{"compound": "Rh (elemental rhodium)", "space_group": "Fm-3m", "system": "cleavage fracture on a (111) plane decorated with Hf_Rh substitutional defects, Hf areal density 4.0 nm⁻², i.e. 1 per 4 in-plane primitive cells, uncharged cell, interlayer spacing 2.19 Å at the cut", "method": "PBEsol on rescaled r2SCAN geometries", "remark": "the same calculation in r2SCAN missed its lab check; may be of another magnetic state", "change in relaxed work of separation per Hf atom (bulk-to-surface segregation energy, negative if embrittling) [eV]": -0.05, "relative change in relaxed work of separation with respect to the pure crystal [%]": -0.7}